First-principles data

[transition-state theory on rev-vdW-DF2//r²SCAN+rVV10] amorphous TiO2 with 4.1 OH per 100 Å² of surface, reaction O-[C3H9Si]* + Ti(NMe2)4 → O-Ti(NMe2)3* + [C3H9Si]NMe2 (Ti(NMe2)4 = tetrakis(dimethylamido)titanium) at a full inhibitor layer of (dimethylamino)trimethylsilane (bound by SiMe3(NMe2) + H* → SiC3H9* + C2H7N; 3.4 per nm²), 1.46 nm² surface unit cell, gas-phase pressure of 10 Pa (remark: not checked against measurements; an unconfirmed saddle; one patch of a glass that a learned potential made; with estimated vibrations): Arrhenius activation energy of the surface reaction starting from the adsorbed state at 250 °C = 2.52 eV, decadic logarithm of the rate coefficient in s⁻¹ for reaction out of the adsorbed state at 250 °C = -16.7, log10 of the backward rate constant (s⁻¹) at 250 °C = 1.6, log10 of the reactive sticking probability at 250 °C = -31.0
[LC-ωPBE-D3(BJ)/SMD//B3LYP-D4] aqueous oxidation of the Ge-Ge bond of GeH2(GeH3)-GeH3 (a cluster model of germanium) by H2O2 with HCl, microsolvated by 3 additional waters, 1 M etchant with its components preassociated, oxidation in a single step (remark: this method missed its lab check): ΔG of the reactant complex vs. separated reactants (25 °C) = 24.8 kJ mol⁻¹, Gibbs energy of the transition state relative to the separated reactants (2 Ge-O bonds form, Ge-Ge breaks, O-O breaks and H transfer, 25 °C) = 182.1 kJ/mol, relative free energy of the product complex (PC) at 25 °C, with the sum of the isolated reactants set to zero = -336.5 kJ mol⁻¹
[DFT-r2SCAN] cubic InP (F-43m, No. 216), sessile Lomer edge dislocation, Burgers vector 1/2⟨110⟩, line along ⟨110⟩, glide plane (001), core structure: 5/7 ring, dipole array with cores 21 Å apart (remark: not checked against measurements; the crystal between the cell's cores is strongly sheared): shortest In–P bond in the In dislocation core = 2.47 angstrom, longest In–P bond length in the In dislocation core = 2.79 angstrom, In-In bond length at the In core = 2.74 angstrom
[optB88-vdW//r²SCAN+rVV10] amorphous Al2O3 with 7.2 OH per 100 Å² of surface, reaction O-H* + SiMe2(nBu)(NMe2) → O-SiMe2(nBu)* + HNMe2 (SiMe2(nBu)(NMe2) = butyl(dimethylamino)dimethylsilane), 2.22 nm² periodic slab model (remark: not checked against measurements; one patch of a glass that a learned potential made; the slab has a lower form): final-state energy with products adsorbed, relative to reactants at infinite separation = -1.78 eV, energy of the separated products relative to the separated reactants = -1.29 eV, desorption energy of the gaseous by-product = 0.49 eV
[rev-vdW-DF2] CH3CH2C adsorbed on Si-terminated TiSi(210) (axes b < c < a): shortest adsorbate-to-substrate C–Si bond distance = 1.91 angstrom, shortest adsorbate-to-substrate C–Ti bond distance = 2.05 angstrom, shortest adsorbate-to-substrate H–Ti bond distance = 2.04 angstrom, r_max(C–C), adsorbate-internal bonds = 1.53 angstrom, longest C–H bond in the adsorbed species = 1.17 angstrom
[r²SCAN ΔSCF] amorphous InZnO_x (In/Zn = 1/3), Zn atom (neighbours O at 1.98, 2.06, 2.08 and 2.32 Å; H at 1.71 Å; nearest metal Zn at 2.82 Å; 1.71 Å from the defect) at interstitial H (charge -1; as H on metal; nearest metals Zn at 1.7 Å, Zn at 1.8 Å, In at 2.7 Å, Zn at 2.7 Å and Zn at 2.9 Å) (remark: not checked against measurements; a learned potential made the glass; usually not the lowest form at this charge; without the cell's charged background, about 0.2 eV higher per unit of positive charge): core-electron binding energy shift ΔCEBE of Zn 2p from the Zn mean in the defect-free film = 0.13 eV
[DFT-r2SCAN] a-In–Ga–Zn–O with cation ratio In:Ga:Zn = 1:2:1, Ga atom (bonded to 4 O; 3.93 Å from the defect) at an O vacancy (charge +2; the missing O was bonded to 3 In; nearest metals In at 2.3 Å, In at 2.5 Å, In at 2.7 Å, Ga at 3.3 Å and Ga at 3.9 Å) (remark: such values missed their lab check; a learned potential made the glass; the sign means little, as η is near 1): ⁷¹Ga quadrupole coupling constant (C_Q) = 14.8 MHz, asymmetry η_Q of the quadrupole coupling tensor = 0.97
[RPBE] atomic N adsorbed on θ-TaN(0001), with a full layer of NH in the places of the next N, coverage of 1.12 nm⁻² (remark: an idealized termination; a bond of the surface opens): shortest N(adsorbate)-Ta(surface) bond length = 2.11 angstrom
[r²SCAN+rVV10] NMe3 adsorbed on bare Cu2O(111), associative (non-dissociative) adsorption at 0.81 nm⁻²: surface deformation energy = 0.56 eV, distortion energy of the adsorbate, E_dist,ads = 0.07 eV, adsorbate-surface interaction energy E_int at the adsorbed geometry = -2.49 eV, nonlocal dispersion contribution to the adsorption energy = -0.38 eV
[DD-PBE0 on HSE06 geometries] 4H-SiC (P6_3mc, No. 186), substitutional oxygen impurity at the carbon site paired with a carbon vacancy, 4H polytype, charge +1, spin 1/2, on the hexagonal site of C and the quasi-cubic site of C, about Cs symmetry, nucleus: C with 4 Si at 1.86 to 1.90 Å, 1.89 Å from the atom with the most spin, mean of 2 alike: A_iso(¹³C) = 6.46 MHz, dipolar part of the ¹³C hyperfine interaction, (A∥ − A_iso)/2 = 1.92 MHz, N↑ − N↓ in the atom's Voronoi cell = 0.018 electrons
[r²SCAN+rVV10] SiO2 (amorphous, surface OH: 4.1 nm⁻²), band of the C-H stretch of CH bonded to two C and Hf (5 modes per cell) at the reacting site before the step O-H* + O-Hf(C5H5)(NMe2)2* → (O)2Hf(C5H5)(NMe2)* + HNMe2 (earlier: HfCp(NMe2)3 binds at O-H and loses NMe2 as HNMe2), slab model with a cell area of 1.5 nm² (remark: such values missed their lab check in r2SCAN+rVV10; one small patch, and a learned potential made the glass): ω_harm (lowest mode of the band) = 3198 1/cm, ν̃_harm of the band's highest-wavenumber component = 3235 1/cm
[B3LYP-D4/C-PCM with no outer waters] aqueous-phase [Mn(NH3)4(H2O)2]2+, octahedral sextet, five unpaired electrons: shortest bond length from Mn to ammonia = 2.257 Å, longest bond length from Mn to ammonia = 2.262 Å, minimum Mn–O(H2O) bond distance = 2.321 angstrom, maximum Mn–O(water) bond length = 2.326 angstrom
[ωB97X-D3(BJ)] gaseous Hf(NMe2)3(NEtMe)⁺, doublet, cation of: tris(dimethylamido)(ethylmethylamido)hafnium: shortest centre–ligand Hf–N bond distance = 2.006 angstrom, longest centre–ligand distance r_max(Hf–N) = 2.257 angstrom, smallest ∠(N–Hf–N) = 103 deg, max. bond angle N-Hf-N = 115 deg
[ωB97M-V//PBE0-D3(BJ)] the gas-phase reaction NiCl2(PMe3)2 → NiCl(PMe3)2 + Cl (remark: a ground state's spin is unsure): bond dissociation enthalpy at 298 K = 329.4 kJ mol⁻¹, ΔG (298 K, 1 bar) = 280 kJ mol⁻¹, ΔG (500 K, 1 bar) = 247 kJ mol⁻¹, ΔG (700 K, 1 bar) = 216 kJ mol⁻¹
[rev-vdW-DF2] the reaction CHNH2* → CHNH* + H* on Sc/Si-terminated ScSi(010) (axes c < a < b): d_TS(N-H), breaking bond = 1.35 angstrom, magnitude of the imaginary vibrational wavenumber at the saddle point, slab kept rigid = 1145 1/cm, Q_ads^TS (Bader, net) = -1.09 e, zero-point vibrational energy correction to the forward reaction barrier = -0.25 eV
[r²SCAN+rVV10] Ca-substituted m-phase ZrO2 (P21/c) with a Ca cation fraction of 6.25% and a compensating O-vacancy fraction of 3.12%, film constrained in plane to the (001) net of the polar phase, biaxially strained by -2%, own lowest-energy orientation, alloy modeled by one Zr30Ca2O62 SQS (remark: the monoclinic phase is strongly distorted): V per cation = 34.39 Å^3, in-plane film stress, averaged over the two in-plane directions (tensile > 0) = -9.1 GPa
[DD-PBE0 on r²SCAN+rVV10 geometries] TiO2 (anatase, 16 f.u.) with Ti partially replaced by 1 Sc and 1 Ta, lowest-energy ordering found, stress-free Pmm2 structure (remark: not checked against measurements): computed band gap E_g = 3.58 eV
[PBE0-D3(BJ)/SMD//B3LYP-D4] cleavage of the Si–N bond of Si(OH)2-NH in cyclic Si(OH)2NH(SiH2NH)2, a cluster model for silicon nitride, by aqueous OH⁻, extra explicit waters: 3, etchant: 1 M, mechanism: associative (remark: this method missed its lab check; ωB97M-V's Si-N barriers are far below those from measured etch rates): ΔG‡(25 °C, largest rise from reactants or any earlier minimum) = 53.9 kJ mol⁻¹, log10(k_Eyring/s⁻¹) per bond at 25 °C with 1 mol/L etchant = 3.3
[B2GP-PLYP-D3(BJ)//ωB97X-D3(BJ)] gaseous W(NtBu)2(NMe2), name: bis(tert-butylimido)(dimethylamido)tungsten (remark: not checked against measurements): ionization energy without geometry relaxation = 6.85 eV, adiabatic ionization energy = 6.18 eV, E(neutral) − E(anion) with both at the neutral equilibrium geometry = 0.94 eV, EA (adiabatic) = 1.15 eV, VDE (anion) = 1.21 eV
[ωB97M-V//ωB97X-D3(BJ)] gaseous PbBr3, name: lead tribromide: Br 4p weight in the excess-electron MO of the relaxed anion = 67 %, Pb 6s weight in the excess-electron MO of the relaxed anion = 18 %, Pb 6p weight in the excess-electron MO of the relaxed anion = 13 %, root-mean-square (RMS) radius of the orbital occupied by the extra electron in the geometry-optimized anion = 2.6 angstrom
[harmonic transition-state theory on optB88-vdW//rev-vdW-DF2] MoCl3* → MoCl2* + Cl* on Mo(111) (remark: the same calculation in rev-vdW-DF2 missed its lab check on barriers): log10(k_1/s⁻¹), forward step, T = 200 °C = 10.5, log10(k_1/s⁻¹), forward step, T = 300 °C = 10.9, log10(k_1/s⁻¹), forward step, T = 400 °C = 11.2, log10 k_b (s⁻¹ per site, unit coverages) at 300 °C = 8.8
[a collision-limit estimate on CCSD(T)//PBE0-D3(BJ)] gas-phase reaction Rh(acac)(chd) → Rh(chd) + acac, acac: acetylacetonato, chd: 1,3-cyclohexadiene (remark: not checked against measurements; a structure keeps a stray imaginary mode): log10 of the upper-bound first-order rate constant (s⁻¹) in the high-pressure limit at 200 °C = -29.1, log10 of the upper-bound first-order rate constant (s⁻¹) in the high-pressure limit at 300 °C = -20.2, log10 of the upper-bound first-order rate constant (s⁻¹) in the high-pressure limit at 400 °C = -14.0
[scalar-relativistic ωB97M-V] an isolated pair of neutral S and Xe atoms, lowest electronic state found, relative to the separate atoms (remark: not checked against measurements): potential energy of interaction with the atoms 0.25 Å apart = 9002.4 eV, potential energy of interaction with the atoms 0.3 Å apart = 6003.0 eV, potential energy of interaction with the atoms 0.35 Å apart = 4068.1 eV, potential energy of interaction with the atoms 0.4 Å apart = 2855.1 eV, potential energy of interaction with the atoms 0.45 Å apart = 2077.5 eV, potential energy of interaction with the atoms 0.5 Å apart = 1561.5 eV
[DFT-HSE06] Si, scandium in an interstitial position, energetically preferred configuration in each charge state: (+3/+2) charge transition level above the VBM at -1.5% hydrostatic volume change = 0.093 eV, (+3/+2) charge transition level above the VBM at +1.5% hydrostatic volume change = 0.127 eV, Fermi level above E_V at which the stable charge state changes between +3 and +2, for the lowest-energy defect orientation at -1% strain under uniaxial stress along [110] = 0.025 eV, Fermi level above E_V at which the stable charge state changes between +3 and +2, for the lowest-energy defect orientation at +1% strain under uniaxial stress along [110] = 0.073 eV
[rev-vdW-DF2] reaction Ru(PhEt)(chd)* → Ru(cyclo[CH2CHCHCHCHCH])(PhEt)* + H* on Ru(0001) precovered with 10.1 H per nm², 1.59 nm² cell, PhEt: ethylbenzene, chd: 1,3-cyclohexadiene (remark: this method missed its lab check on clean surfaces' barriers; the search may have missed a lower arrangement of the layer): reaction barrier measured from the adsorbed reactant = 1.18 eV, E_TS(covered) − E_TS(clean), both relative to the gas phase = 0.36 eV
[RPBE + Boltzmann transport] tetragonal Ru2YSi2 (I4/mmm, No. 139) (remark: the same calculation in r2SCAN missed its lab check): ρ_ph along the a axis at 673 K = 49.6 μΩ-cm, ρ_c(673 K), phonon-limited = 29.4 μΩ-cm, direction-averaged phonon-limited resistivity at 673 K = 40.3 μΩ-cm
[transition-state theory on optB88-vdW//r²SCAN+rVV10] β-Si3N4(0001) with mixed OH/NH termination (6.0 and 6.0 groups per nm², respectively), aniline adsorbed, 1.50 nm² periodic slab model (remark: not checked against measurements; the slab has a lower form): Arrhenius activation energy of molecular desorption at 250 °C = 0.74 eV, log10 of the first-order rate constant for molecular desorption in s⁻¹ at 150 °C = 8.2, log10 of the first-order rate constant for molecular desorption in s⁻¹ at 250 °C = 9.9, log10 of the first-order rate constant for molecular desorption in s⁻¹ at 350 °C = 11.1, log10 of the first-order rate constant for molecular desorption in s⁻¹ at 450 °C = 11.9
[DFT-r2SCAN] wurtzite ZnO doped with 33.3% Mg on the cation sites, (0001) thin film under +2% biaxial strain, one quasirandom Zn32Mg16O48 supercell (remark: not checked against measurements): static dielectric constant in the c-plane, strain-clamped = 7.65, static dielectric constant parallel to c at constant strain, ε_∥^S = 9.01
[ωB97M-V//r²SCAN+rVV10] amorphous HfO2 with 6.7 OH per nm², reaction O-H* + HfCl4 → O-HfCl3* + HCl at a full inhibitor layer of benzenethiol (bound by PhSH + OH* → C6H5S* + H2O; 4.2 per nm²), less one molecule per cell,, 1.19 nm² cell (remark: not checked against measurements; one patch of a glass that a learned potential made): energy of the separated products relative to the separated reactants = 0.46 eV
[LAK on r²SCAN geometries] low-density non-crystalline InGaZnO4 (mass density 4.75 g/cm³), O atom (neighbours Zn at 1.97 Å (which has 4 O), In at 2.06 Å (4 O), In at 2.10 Å (5 O); 2.63 Å from the defect) at an O vacancy (charge +1; the missing O was bonded to 3 In; nearest metals In at 2.1 Å, In at 2.3 Å, In at 2.5 Å, Ga at 3.2 Å and Zn at 3.6 Å) (remark: a learned potential made the glass; it may ionize in a larger cell; this form is never the stable one in HSE06): s-channel spin population in the atom's projector augmented-wave sphere = 0.011 electrons, p-orbital spin population in the atom's PAW sphere = 0.036 electrons
[PBE0-D3(BJ)//ωB97X-D3(BJ)] dissociative ionization of gaseous CoCl2(NH3) into CoCl(NH3) + Cl⁺ + 2 e⁻ by electron impact (remark: not checked against measurements): 0 K thermochemical threshold energy = 16.67 eV
[DFT-PBEsol] asymmetric Σ3 (331)/(5 5 11) tilt boundary about [1-10] in face-centred cubic aluminum (remark: not checked against measurements): ideal work of separation = 2.05 J/m^2